Within r2SCAN+U, olivine-type CaMnGeO4 (at T = 300 K) is found to have a lattice thermal conductivity along the a axis of 3.9 W/mK, a lattice thermal conductivity along the b axis of 5.8 W/mK and a c-axis phonon thermal conductivity k_ph of 6.3 W/mK.

Within r2SCAN meta-GGA, Ca2CuF6 (Cmce) (at 300 K) is found to have a lattice thermal conductivity along the a axis of 3.3 W/mK, a lattice thermal conductivity along the b axis of 3.7 W/mK and a c-axis phonon thermal conductivity k_ph of 3.8 W/mK.

Within r2SCAN+U, CuMnO2 (C2/m) (at 600 K) is found to have a lattice thermal conductivity along the a axis of 4.5 W/mK, a lattice thermal conductivity along the b axis of 11 W/mK and a c-axis phonon thermal conductivity k_ph of 13 W/mK.

Within r2SCAN+U, Mn2O3F (Amm2) (at 600 K) is found to have a lattice thermal conductivity along the a axis of 18 W/mK, a lattice thermal conductivity along the b axis of 12 W/mK and a c-axis phonon thermal conductivity k_ph of 2.9 W/mK.

SrGa2Te2Se2 (Cccm) (at 600 K) was studied in r2SCAN+rVV10, where its lattice thermal conductivity along the a axis equals 1.3 W/mK, its lattice thermal conductivity along the b axis equals 0.65 W/mK and its c-axis phonon thermal conductivity k_ph equals 0.55 W/mK.

Within r2SCAN meta-GGA, DyBi2O4Cl (P4/mmm) (at 600 K) is found to have a lattice heat conductivity of 3.2 W/mK, an isotopically pure lattice thermal conductivity of 3.2 W/mK, a lattice thermal conductivity of a polycrystal with 100 nm grains of 2.8 W/mK, a lattice thermal diffusivity α_L of 1.4 mm²/s, a C_V/V of 2.37 MJ/(m³ K) and a heat-capacity-weighted relative anharmonic linewidth (% of phonon frequency) of 6.4.

La2CoMnO6 (R-3) (at 600 K) was studied in r2SCAN+U, where its lattice thermal conductivity along the a axis equals 1.4 W/mK, its lattice thermal conductivity along the b axis equals 1.4 W/mK and its c-axis phonon thermal conductivity k_ph equals 1.5 W/mK.

ordered AlSb0.75As0.25 (P-43m) (at T = 600 K) was studied in r2SCAN+rVV10, where its lattice heat conductivity equals 18 W/mK, its isotopically pure lattice thermal conductivity equals 18 W/mK, its lattice thermal conductivity of a polycrystal with 100 nm grains equals 7.8 W/mK, its lattice thermal diffusivity α_L equals 12 mm²/s, its C_V/V equals 1.47 MJ/(m³ K) and its heat-capacity-weighted relative anharmonic linewidth (% of phonon frequency) equals 0.78.

Within r2SCAN meta-GGA, MgAs2O4 (P42/mbc) (at T = 300 K) is found to have a lattice thermal conductivity along the a axis of 5.0 W/mK, a lattice thermal conductivity along the b axis of 5.0 W/mK and a c-axis phonon thermal conductivity k_ph of 11 W/mK.

La4Si2O7S3 (I41/amd) (at T = 300 K) was studied in r2SCAN meta-GGA, where its lattice thermal conductivity along the a axis equals 2.0 W/mK, its lattice thermal conductivity along the b axis equals 2.0 W/mK and its c-axis phonon thermal conductivity k_ph equals 1.4 W/mK.

Within r2SCAN meta-GGA, Ca2BiO2(AsO4) (Cmc21) (at T = 300 K) is found to have a lattice heat conductivity of 1.8 W/mK, an isotopically pure lattice thermal conductivity of 1.8 W/mK, a lattice thermal conductivity of a polycrystal with 100 nm grains of 1.4 W/mK, a lattice thermal diffusivity α_L of 0.81 mm²/s, a C_V/V of 2.21 MJ/(m³ K) and a heat-capacity-weighted relative anharmonic linewidth (% of phonon frequency) of 3.4.

RbGeIO6 (P312) (at T = 600 K) was studied in r2SCAN meta-GGA, where its lattice heat conductivity equals 2.8 W/mK, its isotopically pure lattice thermal conductivity equals 2.9 W/mK, its lattice thermal conductivity of a polycrystal with 100 nm grains equals 2.5 W/mK, its lattice thermal diffusivity α_L equals 1.2 mm²/s, its C_V/V equals 2.41 MJ/(m³ K) and its heat-capacity-weighted relative anharmonic linewidth (% of phonon frequency) equals 2.9.

SrVO3 (P21/m) (at 600 K) was studied in r2SCAN+U, where its lattice heat conductivity equals 2.5 W/mK, its isotopically pure lattice thermal conductivity equals 2.5 W/mK, its lattice thermal conductivity of a polycrystal with 100 nm grains equals 2.0 W/mK, its lattice thermal diffusivity α_L equals 0.99 mm²/s, its C_V/V equals 2.54 MJ/(m³ K) and its heat-capacity-weighted relative anharmonic linewidth (% of phonon frequency) equals 6.7.

Within r2SCAN meta-GGA, Ba3B6O11(OH)2 (Pc) (at T = 300 K) is found to have a lattice thermal conductivity along the a axis of 2.3 W/mK, a lattice thermal conductivity along the b axis of 0.97 W/mK and a c-axis phonon thermal conductivity k_ph of 0.82 W/mK.

Dy2NiMnO6 (P21/c) (at 300 K) was studied in r2SCAN+U, where its lattice thermal conductivity along the a axis equals 7.0 W/mK, its lattice thermal conductivity along the b axis equals 7.1 W/mK and its c-axis phonon thermal conductivity k_ph equals 7.3 W/mK.

MgZrPt2Sb2 (I-42d) (at T = 300 K) was studied in r2SCAN meta-GGA, where its lattice heat conductivity equals 7.9 W/mK, its isotopically pure lattice thermal conductivity equals 8.0 W/mK, its lattice thermal conductivity of a polycrystal with 100 nm grains equals 4.2 W/mK, its lattice thermal diffusivity α_L equals 4.3 mm²/s, its C_V/V equals 1.84 MJ/(m³ K) and its heat-capacity-weighted relative anharmonic linewidth (% of phonon frequency) equals 0.73.

Within r2SCAN meta-GGA, K5Li2EuF10 (Pnma) (at T = 300 K) is found to have a lattice thermal conductivity along the a axis of 0.96 W/mK, a lattice thermal conductivity along the b axis of 1.0 W/mK and a c-axis phonon thermal conductivity k_ph of 1.1 W/mK.

Within r2SCAN+rVV10, BaMgBiF (P4/nmm) (at T = 300 K) is found to have a lattice thermal conductivity along the a axis of 4.1 W/mK, a lattice thermal conductivity along the b axis of 4.1 W/mK and a c-axis phonon thermal conductivity k_ph of 2.9 W/mK.

AuGeAs (C2) (at 300 K) was studied in r2SCAN meta-GGA, where its lattice thermal conductivity along the a axis equals 15 W/mK, its lattice thermal conductivity along the b axis equals 24 W/mK and its c-axis phonon thermal conductivity k_ph equals 25 W/mK.

Within r2SCAN+U, La3MoO6 (R-3) (at T = 600 K) is found to have a lattice thermal conductivity along the a axis of 3.9 W/mK, a lattice thermal conductivity along the b axis of 3.9 W/mK and a c-axis phonon thermal conductivity k_ph of 2.7 W/mK.

Within r2SCAN+U, Zn3CoFe8O16 (P-4m2) (at T = 300 K) is found to have a lattice heat conductivity of 20 W/mK, an isotopically pure lattice thermal conductivity of 20 W/mK, a lattice thermal conductivity of a polycrystal with 100 nm grains of 8.0 W/mK, a lattice thermal diffusivity α_L of 6.6 mm²/s, a C_V/V of 2.99 MJ/(m³ K) and a heat-capacity-weighted relative anharmonic linewidth (% of phonon frequency) of 1.9.

Within r2SCAN meta-GGA, Al2O3 (C2/m) (at T = 300 K) is found to have a lattice thermal conductivity along the a axis of 11 W/mK, a lattice thermal conductivity along the b axis of 14 W/mK and a c-axis phonon thermal conductivity k_ph of 16 W/mK. In the lab, Al2O3 (corundum, R-3c) shows a thermal conductivity of 0.3 W/(cm K) (in the basal plane, 298 K). In the lab, Al2O3 (sapphire, R-3c) shows a thermal conductivity of 0.4 W/(cm K), or 40 W/(m K) (single crystal, along c, 300 K).

Within r2SCAN+rVV10, SmSI (R-3m) (at 300 K) is found to have a lattice thermal conductivity along the a axis of 2.9 W/mK, a lattice thermal conductivity along the b axis of 2.9 W/mK and a c-axis phonon thermal conductivity k_ph of 0.74 W/mK.

Cu3Cr8SnS16 (R3m) (at T = 300 K) was studied in r2SCAN meta-GGA (remark: metallic, and in good metals electrons carry most of the heat; the lattice part leaves out scattering by electrons, so may be too high), where its lattice heat conductivity equals 12 W/mK, its isotopically pure lattice thermal conductivity equals 12 W/mK, its lattice thermal conductivity of a polycrystal with 100 nm grains equals 5.0 W/mK, its lattice thermal diffusivity α_L equals 5.6 mm²/s, its C_V/V equals 2.07 MJ/(m³ K) and its heat-capacity-weighted relative anharmonic linewidth (% of phonon frequency) equals 0.88.